With PET-MAD-S 1.6 (machine-learned potential), we obtain for MgCdZnO3 in P3m1 (-1% biaxial strain in the (0001) plane) a ΔE vs. the undeformed cell of 1.604 meV atom⁻¹ and a mean in-plane stress (negative in compression) of -1.996 GPa.
With EAM (force field), we obtain for W$_{3}$Ta$_{8}$Mo in Immm a volume of 17.2 A^3/atom.
Calculations on GaAl4As4P in I-4m2 with GGA-PBEsol yield a volume of 22.4 A^3/atom.
With PET-OMat-S (machine-learned potential), we obtain for AgCd$_{2}$GaSe$_{4}$ in I-4 a single-crystal elastic constant C44 of 22.90 GPa, a Poisson's ratio (Hill) of 0.342, a longitudinal sound velocity v$_{l}$ (polycrystalline) of 3.584 km/s, a polycrystalline shear wave velocity of 1.756 km/s and a Debye temperature from elastic wave velocities of 193.9 K.
With HSE06, we obtain for KLiBeTe$_{2}$ in P3m1 a single-crystal elastic constant C13 of 13.04 GPa, a single-crystal elastic constant C33 of 53.24 GPa, a single-crystal elastic constant C44 of 15.69 GPa, a Poisson's ratio (Hill) of 0.274, a longitudinal sound velocity v$_{l}$ (polycrystalline) of 3.537 km/s and a polycrystalline shear wave velocity of 1.975 km/s.
Calculations on elpasolite Na$_{2}$LiAlH$_{6}$ with r²SCAN yield a highest phonon frequency at q = 0 for the cell used in the calculation of 1703 1/cm.
Calculations on Al3GaN4 in Amm2 with r²SCAN yield a highest phonon frequency at q = 0 for the cell used in the calculation of 809.7 1/cm and a mixing energy relative to GaN and AlN in the P42/mnm structure of 5.455 meV atom⁻¹.
Calculations on InGa$_{4}$Al$_{2}$P$_{7}$ in R3m with r²SCAN (remark: without LO-TO splitting) yield a highest phonon wavenumber at q = 0 (without LO–TO splitting) of 473 1/cm.
Calculations on TaAlB$_{4}$ in P6/mmm with HSE06 yield a formation energy from the elements of -0.41 eV per atom.
Calculations on A15 Mo$_{3}$Al in Pm-3n with PET-OMAD-S (machine-learned potential) yield a formation energy from the elements of -0.24 eV per atom.
With MS1, we obtain for In4N2PBi in P3m1 a volume of 22.4 A^3/atom.
Calculations on LuCoPO in P4/nmm (biaxially strained by +1.5% in the (001) plane) with r²SCAN yield an a of 3.828 Å, a c-axis length of 7.633 Å, a density ρ of 8.338 g/cm3, an avg. NN distance r$_{NN}$ of 2.197 Å, a minimum first-shell distance around P of 2.200 Å and a longest P bond length in the first coordination shell of 2.200 Å.
With revM06, we obtain for Si$_{3}$Ge$_{2}$Sn in I-4m2 a calculated lowest direct band-gap energy E$_{dir}$ of 1.943 eV.
Calculations on Hg2Zn3SSe4 in R3m with PET-OMAD-S (machine-learned potential) (remark: without LO-TO splitting) yield a highest phonon wavenumber at q = 0 (without LO–TO splitting) of 307 1/cm.
Calculations on BaRh$_{2}$O$_{6}$ in P-31m with LDA yield a lowest zone-center optical phonon frequency (negative if imaginary) of 85.59 1/cm.
Calculations on NiPt2 in I4/mmm with PET-OMat-S (machine-learned potential) yield a lowest zone-center optical phonon frequency (negative if imaginary) of 94.03 1/cm.
Calculations on CaMgIn$_{2}$ in Fm-3m with GGA-PBEsol (remark: without LO-TO splitting) yield a highest phonon wavenumber at q = 0 (without LO–TO splitting) of 183 1/cm.
Calculations on SrRh2P2 in I4/mmm (on the lattice of BaRh2P2) with WC yield a density of states within about 0.2 eV of the Fermi energy of 0.575 states/eV per atom.
Calculations on Li$_{2}$Cu$_{2}$SeTe in P-6m2 with OFR2 yield a volume of 18.0 A^3/atom.
With PBEsol+DMFT, we obtain for LiZrRhSn in F-43m a maximum PM-phase persistent d-shell moment of 0.000 μB and a largest equal-time local magnetic moment of any d shell of 1.188 μB.
Calculations on BaSr$_{3}$Li$_{4}$Sb$_{4}$ in C2/m with r²SCAN (remark: doubtful) yield a m$_{e}$* of 0.39 m_0.
With HSE06, we obtain for Ti2NbN3 in Immm a Debye temperature from elastic wave velocities of 844.9 K.
Calculations on MgY$_{2}$Te$_{4}$ in R-3m (in the MgBi$_{2}$Te$_{4}$ lattice) with r2SCAN+D3(BJ) yield a lowest zone-center optical phonon frequency (negative if imaginary) of 32.45 1/cm.
Calculations on SrPbTeO$_{6}$ in P312 ([0001], [11-20] shear strain component = +1.5%) with r²SCAN yield a static ε$_{r}$ of 10.2.
Calculations on HfTiNi$_{2}$W$_{2}$ in Imm2 with vdW-DF2 (remark: doubtful: it includes the strain energy of another functional's geometry) yield a mixing energy relative to HfTiNi$_{4}$ and HfTiW$_{4}$ in the F-43m structure of 132.5 meV atom⁻¹.
Calculations on Al3BSb2As2 in Amm2 with SevenNet-0 (machine-learned potential) yield a bulk modulus of 72 GPa.
Calculations on Pt$_{7}$Ni$_{2}$ in P-31m (under 5 GPa) with GGA-PBEsol (remark: doubtful) yield a spin polarization P close to the Fermi level of -38.53 %.
Calculations on CrW$_{3}$Sb$_{8}$ in P422 with r²SCAN (remark: not the ground state) yield a density of states within about 0.4 eV of the Fermi energy of 0.611 states/eV per atom, a spin polarization P close to the Fermi level of -4.74 %, a highest phonon frequency at q = 0 for the cell used in the calculation of 183.8 1/cm, a maximum site-projected spin moment of 3.537 μB and a mixing energy relative to CrSb$_{2}$ and WSb$_{2}$ in the I4/mcm structure of -13.10 meV atom⁻¹.
Calculations on W4Si3C in Fmm2 with AM05 (remark: doubtful: it includes the strain energy of another functional's geometry) yield a formation energy from the elements of 0.10 eV per atom.
With HSEsol, we obtain for TaB in Cmcm a density of states within about 0.2 eV of the Fermi energy of 0.185 states/eV per atom and an average Fermi velocity of 7.468 10⁵ m/s.
Calculations on Na$_{3}$Sr$_{3}$AsSb$_{2}$ in P-62m with GGA-PBEsol (remark: doubtful) yield a static ε$_{r}$ of 17.2.
With PET-MAD-S 1.6+D3(BJ) (machine-learned potential), we obtain for In$_{2}$AlSb$_{3}$ in P3m1 (remark: without LO-TO splitting) a highest phonon wavenumber at q = 0 (without LO–TO splitting) of 315 1/cm.